Crystal; Symmetry; Case; Method; Remark; Result; experimental value
zincblende GaAs; F-43m; -; PBEsol+D3; -; bulk modulus 74 GPa; bulk modulus = 75.4 GPa (zincblende)
InSe; Pnnm; -; PET-MAD-S 1.6 (machine-learned potential); -; formation energy -0.65 eV per atom; InSe (rhombohedral, R3m): formation enthalpy = -118 kJ/mol (298 K)
ZnSnO3; C2/m; (100) surface, 19.0 Å film; DFT (PBE); -; ionization potential 6.09 eV; -
Ga5AlP6 (010); Cm; 5.8 Å thick film; HSE06@PBE; -; calculated smallest direct gap 1.235 eV; -
Au3In; Pmmn; Cd substituting for In, 12.5% Cd; DFT (PBEsol); -; density of states within about 0.4 eV of the Fermi level 0.289 states/eV per atom; -
TiSiC2; P3m1; neutral C vacancy (site 8 of 8), 48-atom cell, μi = μi(pure element); PET-OMat-S (machine-learned potential); -; formation energy 0.82 eV; -
NiCo2Si6; P-3m1; Al dopant on a Co site, 12.5% Al doping; WC; -; density of states within about 0.4 eV of the Fermi level 0.247 states/eV per atom; -
SnSi2Ge3 (11-20); P3m1; hydrogen-terminated film, 4.1 Å thick; WC; doubtful: it includes the strain energy of another functional's geometry; surface energy relative to the bulk and H2 molecules 0.146 J/m²; -
InGa3S4; P3m1; Zn substituting for In, 1 in 4; PBE+D3(BJ); -; substitution energy 0.63 eV; -
Mo2Ti2CN (100); I-4m2; 4.2 Å thick film; DFT (LDA); doubtful: it includes the strain energy of another functional's geometry; surface energy 2.36 J/m²; -
In2AlSrLiP4; P-42m; -; PW91; -; calculated band gap 0.69 eV; -
Bi3SbS6; -; sheet; HSE06@PBE; -; calculated band gap 1.78 eV; -
Sn2SSe (100); Pmn2_1; 4.1 Å thick film; hybrid DFT (HSE06); -; ionization potential 5.31 eV; -
Pb7S6Se; C2/m; -; PET-OMAD-S (machine-learned potential); without LO-TO splitting; highest zone-center phonon frequency 209 cm⁻¹; -
MoWTa; -; thin film exposing the (010) face, ~14 Å thick, indexed on the ordered crystal's axes, outermost Mo replaced by Ti; DFT (PBEsol); -; density of states within about 0.2 eV of the Fermi level 1.115 states/eV per atom; -
ZnHg2SSe2 (010); Cm; 4.2 Å thick film; DFT (PBEsol); -; electron affinity 3.98 eV; -
wurtzite GaP; P63mc; (11-20) surface, 3.8 Å film; rSCAN; doubtful: it includes the strain energy of another functional's geometry; surface energy 0.67 J/m²; GaP (zinc-blende, F-43m): surface energy = 1.9 J/m² ((110) face)
GaIn3Se4; Pm; two-dimensional (2D) nanosheet, 2L; PBE+D3(BJ); -; mean electron effective mass 0.15 electron masses; -
MoZrS4; P-6m2; -; optB86b-vdW; doubtful: it includes the strain energy of another functional's geometry; formation energy -1.21 eV per atom; -
Hf2GeSiO8; I-4; -; HSE06@PBE; -; "calculated widest gap near the Fermi level 6.542 eV; calculated gap between filled and empty levels 6.542 eV"; -
SnCdCu2O4 (010); C2/m; 6.5 Å thick film; DFT (PBEsol); -; ionization potential 4.81 eV; -
Al2CuMg (001); Cmcm; 3.5 Å thick film; DFT (PBE); -; work function 4.19 eV; -
VTiC2 (110); P4/mmm; 8.4 Å thick film; DFT (r2SCAN); -; surface energy 1.41 J/m²; -
SnSi3; R3m; -; MACE-MPA-0 (machine-learned potential); -; volume 24.0 Å³ per atom; -